First-principles data

When HfBr2* → HfBr* + Br* on Hf/N-terminated HfN(100) is calculated with rev-vdW-DF2 (remark: this method puts whole depositions too far uphill), the reaction energy for separately adsorbed reactants and products is 0.88 eV.